Simulation summary

Compound; Space group; Theory; Result; observed
orthorhombic lutetium niobate; Pban; HSE; "density 7.840 g/cm³; mean distance to the nearest neighbour 1.948 Å; lattice constant a 5.289 Å; lattice constant b 5.288 Å; lattice constant c 5.027 Å; mean distance from the Lu site to its 6 nearest neighbours 2.316 Å"; -
K5CuO4; C2/m; r²SCAN; "density 2.811 g/cm³; mean distance to the nearest neighbour 2.224 Å; lattice constant a 6.192 Å; lattice constant b 10.64 Å; lattice constant c 6.272 Å; β of the conventional cell 112.6 °"; -
tetragonal W4Rh; I4/m; r²SCAN; "density 17.84 g/cm³; mean distance to the nearest neighbour 2.705 Å; lattice constant a 6.996 Å; lattice constant c 3.188 Å; mean distance from the Rh site to its 14 nearest neighbours 2.915 Å"; -
tetragonal Cs2NaAuO; P4/mmm; HSE; "density 5.051 g/cm³; mean distance to the nearest neighbour 2.862 Å; lattice constant a 6.086 Å; lattice constant c 4.453 Å; mean distance from the Cs site to its 2 nearest neighbours 3.043 Å"; -
trigonal Hf3WAl2; P-3m1; r²SCAN; "density 11.59 g/cm³; mean distance to the nearest neighbour 2.821 Å; lattice constant a 4.701 Å; lattice constant c 5.788 Å; mean distance from the W site to its 14 nearest neighbours 3.041 Å"; -
orthorhombic AgBiSF2; Cmcm; r²SCAN; "density 6.557 g/cm³; mean distance to the nearest neighbour 2.352 Å; lattice constant a 3.831 Å; lattice constant c 7.288 Å; mean distance from the F site to its 10 nearest neighbours 2.851 Å"; -
tetragonal dibarium nitride; P4/nmm; r²SCAN; "density 3.526 g/cm³; mean distance to the nearest neighbour 2.467 Å; lattice constant a 5.124 Å; lattice constant c 10.35 Å; mean distance from the N site to its 5 nearest neighbours 2.694 Å"; -
trigonal TiSi2O6; P-31m; r²SCAN; "density 4.287 g/cm³; mean distance to the nearest neighbour 1.797 Å; lattice constant a 4.579 Å; lattice constant c 4.266 Å; mean distance from the Si site to its 6 nearest neighbours 1.774 Å"; -
trigonal NbSi2C3; P3m1; r²SCAN; "density 4.397 g/cm³; mean distance to the nearest neighbour 1.931 Å; lattice constant a 3.161 Å; lattice constant c 8.078 Å; mean distance from the Nb site to its 4 nearest neighbours 2.078 Å"; -
monoclinic strontium titanate; P21/m; r²SCAN; "density 3.729 g/cm³; mean distance to the nearest neighbour 1.951 Å; lattice constant a 5.807 Å; lattice constant b 3.862 Å; lattice constant c 7.836 Å; β of the conventional cell 111.6 °"; SrTiO3 (perovskite, Pm-3m): density = 5.12 g/cm³ (from unit-cell volume)
Ta2WNbC2; Pm; r²SCAN; "density 13.59 g/cm³; mean distance to the nearest neighbour 2.157 Å; lattice constant a 4.862 Å; lattice constant b 3.102 Å; lattice constant c 5.370 Å; β of the conventional cell 90.19 °"; -
tetragonal LaNiAl3; I4mm; r²SCAN; "density 4.806 g/cm³; mean distance to the nearest neighbour 2.555 Å; lattice constant a 4.284 Å; lattice constant c 10.49 Å; mean distance from the Ni site to its 5 nearest neighbours 2.413 Å"; -
TaNb5AsBi5; Imm2; r²SCAN; "density 11.04 g/cm³; mean distance to the nearest neighbour 2.814 Å; lattice constant a 3.722 Å; lattice constant b 3.765 Å; lattice constant c 37.91 Å; mean distance from the Bi site to its 6 nearest neighbours 2.863 Å"; -
rhombohedral MgHg4Se3Te2; R3m; r²SCAN; "density 6.996 g/cm³; mean distance to the nearest neighbour 2.701 Å; lattice constant a 4.461 Å; lattice constant c 54.49 Å; mean distance from the Hg site to its 4 nearest neighbours 2.744 Å"; -
tetragonal Zr2Bi; I4/mmm; r²SCAN; "density 9.077 g/cm³; mean distance to the nearest neighbour 2.990 Å; lattice constant a 4.209 Å; lattice constant c 16.17 Å; mean distance from the Zr site to its first shell of neighbours 3.218 Å"; -
monoclinic Rb2YBiTe4; P2/m; r²SCAN; "density 5.284 g/cm³; mean distance to the nearest neighbour 3.262 Å; lattice constant a 7.940 Å; lattice constant b 4.559 Å; lattice constant c 8.895 Å; β of the conventional cell 107.1 °"; -